Q: What does transition-state theory on r2SCAN+rVV10 give for one CO molecule in amorphous GeS2 (at one cell's bottleneck, in a ring of 8 Ge and 8 S atoms, centred 2.48 Å from the nearest atom of the undisturbed glass, closest contact O to S 2.95 Å) (remark: not checked against measurements; a learned potential made the glass; uncertain by an order of magnitude or more; a real film may be far more permeable)?
A: The log10 of that cell's dilute-gas permeability in mol/(m s Pa) at 25 °C is -23.6, the log10 of that cell's dilute-gas permeability in mol/(m s Pa) at 200 °C is -20.4 and the log10 of that cell's dilute-gas permeability in mol/(m s Pa) at 400 °C is -18.6.

Q: What does transition-state theory on r2SCAN+rVV10 give for one Cl2 molecule in vitreous TiSi2O6 (at one cell's bottleneck, in a ring of 2 Ti, 4 Si and 6 O atoms, centred 2.27 Å from the nearest atom of the undisturbed glass, closest contact Cl to O 2.69 Å) (remark: not checked against measurements; a learned potential made the glass; bonds of the glass change; may hold only below about 10^3 Pa; for the intact gas, which may also react with the glass; uncertain by an order of magnitude or more; a real film may be far more permeable)?
A: The log10 of that cell's dilute-gas permeability in mol/(m s Pa) at 25 °C is -41.1.

Task: estimate the transition-state theory on r2SCAN+rVV10 result for one HF molecule in vitreous GeO2 (closest guest–host pair H···O at 2.35 Å, in one cell's bottleneck centred 3.02 Å from the nearest atom of the glass without the guest) (remark: not checked against measurements; a learned potential made the glass; a lower path may be missing; uncertain by an order of magnitude or more; a real film may be far more permeable).
Answer: log10 of that cell's dilute-gas permeability in mol/(m s Pa) at 200 °C -10.5 and log10 of that cell's dilute-gas permeability in mol/(m s Pa) at 400 °C -11.2

Task: estimate the transition-state theory on r2SCAN+rVV10 result for one N2 molecule in vitreous Sc2O3 (at one cell's bottleneck, in a ring of 4 Sc and 4 O atoms, centred 0.56 Å from the nearest atom of the undisturbed glass, closest contact N to Sc 2.19 Å) (remark: not checked against measurements; a learned potential made the glass; bonds of the glass change; for the intact gas, which may also react with the glass; a lower path may be missing; uncertain by an order of magnitude or more; a real film may be far more permeable).
Answer: log10 of that cell's dilute-gas permeability in mol/(m s Pa) at 25 °C -86.2, log10 of that cell's dilute-gas permeability in mol/(m s Pa) at 200 °C -60.0 and log10 of that cell's dilute-gas permeability in mol/(m s Pa) at 400 °C -46.7

Task: estimate the transition-state theory on r2SCAN+rVV10 result for one N2 molecule in vitreous Nb2O5 (at one cell's bottleneck, in a ring of 6 Nb and 6 O atoms, centred 2.14 Å from the nearest atom of the undisturbed glass, closest contact N to O 2.55 Å) (remark: not checked against measurements; a learned potential made the glass; bonds of the glass change; uncertain by an order of magnitude or more; a real film may be far more permeable).
Answer: log10 of that cell's dilute-gas permeability in mol/(m s Pa) at 25 °C -28.4, log10 of that cell's dilute-gas permeability in mol/(m s Pa) at 200 °C -23.5 and log10 of that cell's dilute-gas permeability in mol/(m s Pa) at 400 °C -20.9

Q: What does transition-state theory on r2SCAN+rVV10 give for one Kr atom in vitreous Y2Si2O7 (remark: not checked against measurements; a learned potential made the glass; uncertain by an order of magnitude or more; a real film may be far more permeable; in some cells a lower path may be missing, or counted from a lower form of the glass)?
A: The base-10 logarithm of the dilute-gas permeability P in mol/(m s Pa) at 25 °C, median across 5 cells is -91.0, the base-10 logarithm of the dilute-gas permeability P in mol/(m s Pa) at 200 °C, median across 5 cells is -62.7, the base-10 logarithm of the dilute-gas permeability P in mol/(m s Pa) at 400 °C, median across 5 cells is -48.4 and the base-10 logarithm of the dilute-gas permeability P in mol/(m s Pa) at 900 °C, median across 5 cells is -33.8.

Q: What does transition-state theory on r2SCAN+rVV10 give for one H2O molecule in vitreous CaMgSi2O6 (closest guest–host pair H···O at 1.24 Å, in one cell's bottleneck centred 1.51 Å from the nearest atom of the glass without the guest) (remark: not checked against measurements; a learned potential made the glass; bonds of the glass change; may hold only below about 10^-7 Pa; for the intact gas, which may also react with the glass; the gas reacts beyond the saddle; a lower path may be missing; uncertain by an order of magnitude or more; a real film may be far more permeable)?
A: The log10 of that cell's dilute-gas permeability in mol/(m s Pa) at 25 °C is -28.6.

Q: What does transition-state theory on r2SCAN+rVV10 give for one Cl2 molecule in ordinary-density a-SiO2 constructed with a bond-switching algorithm (remark: not checked against measurements; the glass is a bond-switching model; uncertain by an order of magnitude or more; a real film may be far more permeable)?
A: The base-10 logarithm of the dilute-gas permeability P in mol/(m s Pa) at 200 °C, median across 5 cells is -33.0, the base-10 logarithm of the dilute-gas permeability P in mol/(m s Pa) at 400 °C, median across 5 cells is -27.9 and the base-10 logarithm of the dilute-gas permeability P in mol/(m s Pa) at 900 °C, median across 5 cells is -22.6.

Task: estimate the transition-state theory on r2SCAN+rVV10 result for one Ar atom in vitreous Ga2O3 (closest guest–host pair Ar···Ga at 2.48 Å, in one cell's bottleneck centred 2.05 Å from the nearest atom of the glass without the guest) (remark: not checked against measurements; a learned potential made the glass; bonds of the glass change; one of the path's saddles is unconfirmed, so the barrier may be too low; a lower path may be missing; uncertain by an order of magnitude or more; a real film may be far more permeable).
Answer: log10 of that cell's dilute-gas permeability in mol/(m s Pa) at 25 °C -82.3, log10 of that cell's dilute-gas permeability in mol/(m s Pa) at 200 °C -57.2 and log10 of that cell's dilute-gas permeability in mol/(m s Pa) at 400 °C -44.4